1. TiV₂O₇ (Cc): r²SCAN+U high-frequency dielectric constant ε∞ 4.81
2. BaPb₄O₅ (P4/n): HSE06 high-frequency dielectric constant ε∞ 4.51, lowest Γ-point optical vibrational wavenumber 37 cm⁻¹, ω_max(Γ) with LO–TO splitting 504 cm⁻¹
3. GeSiB₂As₄O₁₃ (P1): HSE06 high-frequency dielectric constant ε∞ 2.41, lowest Γ-point optical vibrational wavenumber 44 cm⁻¹, ω_max(Γ) with LO–TO splitting 1389 cm⁻¹
4. LaNbO₄ (Cmc2₁): r²SCANh high-frequency dielectric constant ε∞ 4.72, lowest Γ-point optical vibrational wavenumber 17 cm⁻¹, ω_max(Γ) with LO–TO splitting 854 cm⁻¹
5. BeAlF₅ (C2/c): r2SCAN high-frequency dielectric constant ε∞ 1.88, lowest Γ-point optical vibrational wavenumber 72 cm⁻¹, ω_max(Γ) with LO–TO splitting 964 cm⁻¹
6. Cs2HfGe3O9 (P212121): r²SCANh high-frequency dielectric constant ε∞ 2.70, lowest Γ-point optical vibrational wavenumber 9 cm⁻¹, ω_max(Γ) with LO–TO splitting 949 cm⁻¹
7. Ba₃Be₄Si₄B₄O₂₁ (Pmn2₁): r2SCAN high-frequency dielectric constant ε∞ 3.00, lowest Γ-point optical vibrational wavenumber 72 cm⁻¹, ω_max(Γ) with LO–TO splitting 1226 cm⁻¹, average frequency ω_avg of the polar lattice vibrations 151 cm⁻¹
8. KNbO₂ (P6₃/mmc): r²SCANh high-frequency dielectric constant ε∞ 7.71, lowest Γ-point optical vibrational wavenumber 72 cm⁻¹, ω_max(Γ) with LO–TO splitting 694 cm⁻¹
9. Li7I8 (C2/m): r2SCAN high-frequency dielectric constant ε∞ 4.00
10. AlCrV₂O₈ (C2/m): HSE06, on the structure from r²SCAN+U high-frequency dielectric constant ε∞ 4.15
11. MnTa₂O₆ (P4₂/mnm): HSE06, on the structure from r²SCAN+U high-frequency dielectric constant ε∞ 4.81
12. ferroelectric LiNbO3 (R3c): r2SCAN high-frequency dielectric constant ε∞ 4.90, lowest Γ-point optical vibrational wavenumber 156 cm⁻¹, ω_max(Γ) with LO–TO splitting 889 cm⁻¹, average frequency ω_avg of the polar lattice vibrations 201 cm⁻¹ [observed: electronic permittivity 4.5 (single crystal, at 1060 nm, square of refractive index at 1.06 um)]
13. wurtzite MgO (P6₃mc): r2SCAN high-frequency dielectric constant ε∞ 2.82, lowest Γ-point optical vibrational wavenumber 198 cm⁻¹, ω_max(Γ) with LO–TO splitting 732 cm⁻¹, average frequency ω_avg of the polar lattice vibrations 490 cm⁻¹ [observed: MgO (Fm-3m): electronic permittivity 2.95 (table mostly at 300 K)]
14. SrO₂ (I4/mmm): PBE0 high-frequency dielectric constant ε∞ 2.97, lowest Γ-point optical vibrational wavenumber 95 cm⁻¹, ω_max(Γ) with LO–TO splitting 978 cm⁻¹
15. Ruddlesden–Popper La₂Ag₂Ti₃O₁₀: r2SCAN high-frequency dielectric constant ε∞ 5.58, lowest Γ-point optical vibrational wavenumber 12 cm⁻¹, ω_max(Γ) with LO–TO splitting 866 cm⁻¹
16. LiCu2GaTi2O8 (Imm2): HSE06, on the structure from r²SCAN+U high-frequency dielectric constant ε∞ 4.30
17. ZnTiMoO6 (P21212): r²SCANh high-frequency dielectric constant ε∞ 5.21, lowest Γ-point optical vibrational wavenumber 69 cm⁻¹, ω_max(Γ) with LO–TO splitting 947 cm⁻¹
18. VO₂F (Cmm2): r²SCAN+U high-frequency dielectric constant ε∞ 4.08, frequency of the lowest-lying optical mode 57 cm⁻¹, ω_max(Γ) with LO–TO splitting 1117 cm⁻¹, highest principal index of refraction 2.52, max. principal BEC of V 9.20 e
19. CsCN₃ (P1̄): HSE06 high-frequency dielectric constant ε∞ 2.24, lowest Γ-point optical vibrational wavenumber 27 cm⁻¹, ω_max(Γ) with LO–TO splitting 2244 cm⁻¹
20. HfPo2O6 (Immm): HSE06 high-frequency dielectric constant ε∞ 6.36, lowest Γ-point optical vibrational wavenumber -34 cm⁻¹, ω_max(Γ) with LO–TO splitting 605 cm⁻¹
21. BiTa7O19 (P-6c2): HSE06 high-frequency dielectric constant ε∞ 5.02, lowest Γ-point optical vibrational wavenumber 41 cm⁻¹, ω_max(Γ) with LO–TO splitting 1010 cm⁻¹
22. KLa5Ti5O18 (R3): PBEsol high-frequency dielectric constant ε∞ 6.19, lowest Γ-point optical vibrational wavenumber 54 cm⁻¹, ω_max(Γ) with LO–TO splitting 801 cm⁻¹, average frequency ω_avg of the polar lattice vibrations 88 cm⁻¹
23. Ba₂MoO₅ (Pna2₁): r2SCAN high-frequency dielectric constant ε∞ 4.29, lowest Γ-point optical vibrational wavenumber 38 cm⁻¹, ω_max(Γ) with LO–TO splitting 833 cm⁻¹, average frequency ω_avg of the polar lattice vibrations 127 cm⁻¹
24. Cr₂TiO₅ (C2/c): PBEsol+U high-frequency dielectric constant ε∞ 7.12, lowest Γ-point optical vibrational wavenumber 71 cm⁻¹, ω_max(Γ) with LO–TO splitting 770 cm⁻¹, birefringence Δn at zero frequency 5.23, lowest polar phonon frequency 71 cm⁻¹